DFT results

HSE06-D3(BJ)//r2SCAN+rVV10 gives the etch step (*C)Si(OH)3 + H2O(g) + H2O(g) → *CH + H2O(g) + Si(OH)4(g) (H2O breaking the last Si-C back bond, with a second H2O as the proton's relay; once the site has reacted with 2 H2O) on H-terminated 4H-SiC(0001) (one H per surface Si atom) (0.98 nm² surface cell) (remark: on the hexagonally stacked one of this polytype's two terraces) a calculated energy gap Eg of the thin slab with its surface states prior to the reaction of 3.42 eV, a vacuum-referenced highest occupied eigenvalue of the slab prior to the step of -6.05 eV and a pre-reaction lowest unoccupied energy level of the slab with respect to vacuum of -2.63 eV. HSE06-D3(BJ)//r2SCAN+rVV10 gives the etch step (*Ge)GeHF2 → *GeF + GeHF(g) (GeHF leaving) on (111) surface of germanium with every outermost atom terminated by a single hydrogen atom (1.25 nm² surface cell) (remark: its k-points omit Γ, so the gap may be too wide) a calculated energy gap Eg of the thin slab with its surface states prior to the reaction of 1.82 eV, a vacuum-referenced highest occupied eigenvalue of the slab prior to the step of -5.26 eV, a pre-reaction lowest unoccupied energy level of the slab with respect to vacuum of -3.44 eV, a calculated band gap Eg of the thin slab after reaction (surface states included, any gas-phase product removed) of 1.81 eV, a highest occupied eigenvalue of the reacted slab, referenced to the vacuum level, with no gas-phase products present of -5.17 eV and a vacuum-referenced energy of the slab's lowest unoccupied state after reaction and desorption of any volatile product of -3.36 eV. HSE06-D3(BJ)//r2SCAN+rVV10 predicts that the etch step SF4(g) → F (on 1 Al) + SF3 (on 1 O) (SF4 breaking its S-F bond) on bare α-Al2O3(1-102) slab (1.22 nm² surface cell) has a calculated energy gap Eg of the thin slab with its surface states prior to the reaction of 5.75 eV, a vacuum-referenced highest occupied eigenvalue of the slab prior to the step of -7.39 eV, a pre-reaction lowest unoccupied energy level of the slab with respect to vacuum of -1.64 eV and a calculated electronic band gap of the product-adsorbed thin slab, with surface states included of 5.23 eV. HSE06-D3(BJ)//r2SCAN+rVV10 gives the reaction O-H* + O-Ta(NtBu)(NMe2)2* → (O)2Ta(NtBu)(NMe2)* + HNMe2 (later ligand exchange; following O-H* + Ta(NtBu)(NMe2)3 → O-Ta(NtBu)(NMe2)2* + HNMe2; the grafted Ta is bonded to one O of the surface) on a-SiO2 surface with an areal OH density of 4.1 × 10¹⁴ cm⁻² (1.45 nm² supercell) (remark: may be largely strain; one patch of a glass that a learned potential made) a calculated thin-slab Eg including surface states after reaction and desorption of any gaseous byproduct of 5.23 eV, an E_HOMO (slab, vs. vacuum, after reaction, any gas product removed) of -6.61 eV and an E_LUMO − E_vac of the slab after reaction, with any gaseous byproduct removed of -1.38 eV. HSE06-D3(BJ)//r2SCAN+rVV10 gives the etch step (*Si)SiH3 + *Si-H → *Si-*Si + SiH4(g) (SiH4 leaving, with a neighbour's H; once the site has reacted with 2 H2) on (110) surface of silicon with every outermost atom terminated by a single hydrogen atom (1.25 nm² surface cell) (remark: its k-points omit Γ, so the gap may be too wide; may include the relief of strain in an etched pit) a calculated band gap Eg of the thin slab after reaction (surface states included, any gas-phase product removed) of 2.29 eV, a highest occupied eigenvalue of the reacted slab, referenced to the vacuum level, with no gas-phase products present of -5.55 eV and a vacuum-referenced energy of the slab's lowest unoccupied state after reaction and desorption of any volatile product of -3.26 eV. HSE06-D3(BJ)//r2SCAN+rVV10 gives the etch step (*N)SiCl3 + Cl2(g) → *NCl + SiCl4(g) (Cl2 breaking the last Si-N back bond; once the site has reacted with 2 HCl) on β-Si3N4(0001) at surface densities of 6.0 Cl nm⁻² and 6.0 NH nm⁻² (1.50 nm² surface cell) (remark: includes the strain of a crowded layer; one edge is a state of the slab's back) a calculated energy gap Eg of the thin slab with its surface states prior to the reaction of 5.01 eV, a vacuum-referenced highest occupied eigenvalue of the slab prior to the step of -7.13 eV, a pre-reaction lowest unoccupied energy level of the slab with respect to vacuum of -2.12 eV, a calculated gap between the highest occupied and lowest unoccupied levels of the thin slab at the TS, including surface states of 3.13 eV, a calculated band gap Eg of the thin slab after reaction (surface states included, any gas-phase product removed) of 4.86 eV and a highest occupied eigenvalue of the reacted slab, referenced to the vacuum level, with no gas-phase products present of -6.96 eV. r2SCAN+rVV10 gives the etch step *OH + *OH → *O + H2O(g) (H2O forming from OH and a neighbouring OH; once the site has reacted with 2 HCl) on bare (010) surface of β-Ga2O3 (1.37 nm² surface cell) (remark: the surface is metastable, as it has a lower form) a calculated band gap Eg of the thin slab after reaction (surface states included, any gas-phase product removed) of 1.86 eV. HSE06-D3(BJ)//r2SCAN+rVV10 predicts that the etch step (*Ge)(*Si)(*SiI)GeI → (*Ge)(*Si)GeI2 + *Si (I moving from its neighbour; once the site has reacted with 1 I2) on bare (100) surface of Si0.5Ge0.5, p(2×2) reconstructed with tilted dimers (1.22 nm² surface cell) (remark: its k-points omit Γ, so the gap may be too wide; one random arrangement of the alloy; other bonds change too; the saddle covers only a later part of the step) has a calculated gap between the highest occupied and lowest unoccupied levels of the thin slab at the TS, including surface states of 0.99 eV. r2SCAN+rVV10 predicts that the etch step *Al + *OH + HCl(g) → *Al-Cl + H2O(g) (HCl turning OH into H2O) on AlN(0001) with a mixed 3:1 OH:H2O termination covering all outermost Al atoms (1.00 nm² surface cell) (remark: one edge is a state of the slab's back; the polar slab has an unscreened field; the surface is metastable, as it has a lower form) has a calculated energy gap Eg of the thin slab with its surface states prior to the reaction of 3.47 eV. HSE06-D3(BJ)//r2SCAN+rVV10 predicts that the reaction AsH2* → AsH* + H* (decomposition of an adsorbed fragment; the group's H moves to a surface P atom that is three or more bonds from its site, and its As atom bonds to a surface P atom that is three or more bonds from its site) at two bonded surface atoms (Ga-AsH2 and P-H) on otherwise clean GaP(110) (1.25 nm² cell) (remark: its k-points omit Γ, so the gap may be too wide) has a calculated initial band gap Eg of the thin slab with its surface states of 2.37 eV, a position of the slab's highest filled level on the vacuum scale prior to the reaction step of -6.03 eV, a lowest unoccupied energy level of the starting slab with respect to vacuum of -3.66 eV and a calculated final-state thin-slab band gap (products adsorbed, surface states included) of 0.66 eV. r2SCAN+rVV10 gives the reaction O-H* + O-Mg(C5H5)* → (O)2Mg* + CpH (later ligand exchange; following O-H* + MgCp2 → O-Mg(C5H5)* + CpH; the grafted Mg is bonded to two O and one OH of the surface) on hydroxylated monoclinic HfO2(-111), with 2.3 terminal OH and 2.3 bridging OH per nm² (1.31 nm² supercell) a calculated initial band gap Eg of the thin slab with its surface states of 3.71 eV and a calculated gap between the highest occupied and lowest unoccupied levels of the thin slab at the transition state (surface states included) of 3.60 eV. HSE06-D3(BJ)//r2SCAN+rVV10 predicts that the reaction NH2* → NH* + H* (decomposition of an adsorbed fragment; the group's H moves to a surface C atom that is bonded to its site) at two bonded surface atoms (C-NH2 and bare C) on otherwise H-covered diamond(110) (1.07 nm² cell) (remark: its k-points omit Γ, so the gap may be too wide) has a calculated initial band gap Eg of the thin slab with its surface states of 2.94 eV, a position of the slab's highest filled level on the vacuum scale prior to the reaction step of -4.07 eV, a lowest unoccupied energy level of the starting slab with respect to vacuum of -1.13 eV, a calculated gap between the highest occupied and lowest unoccupied levels of the thin slab at the transition state (surface states included) of 2.28 eV and a calculated final-state thin-slab band gap (products adsorbed, surface states included) of 2.33 eV. HSE06-D3(BJ)//r2SCAN+rVV10 predicts that the etch step *InCl + HCl(g) → *InCl-Cl + H (on 1 As) (HCl splitting its H-Cl bond; once the site has reacted with 1 HCl) on pristine In0.5Ga0.5As(110) (1.46 nm² surface cell) (remark: its k-points omit Γ, so the gap may be too wide; the alloy is an ordered stand-in) has a calculated energy gap Eg of the thin slab with its surface states prior to the reaction of 2.02 eV, a vacuum-referenced highest occupied eigenvalue of the slab prior to the step of -5.84 eV and a pre-reaction lowest unoccupied energy level of the slab with respect to vacuum of -3.83 eV. HSE06-D3(BJ)//r2SCAN+rVV10 gives the etch step HBr(g) → Br (on 1 Zr) + H (on 1 O) (HBr splitting its H-Br bond, starting over Zr and O) on monoclinic-phase ZrO2(-111) after hydroxylation, with 2.3 nm⁻² terminal OH, 2.3 nm⁻² bridging OH and 2.3 nm⁻² H2O (1.33 nm² surface cell) a calculated energy gap Eg of the thin slab with its surface states prior to the reaction of 5.58 eV, a vacuum-referenced highest occupied eigenvalue of the slab prior to the step of -7.37 eV, a pre-reaction lowest unoccupied energy level of the slab with respect to vacuum of -1.79 eV, a calculated gap between the highest occupied and lowest unoccupied levels of the thin slab at the TS, including surface states of 5.57 eV and a calculated electronic band gap of the product-adsorbed thin slab, with surface states included of 5.04 eV.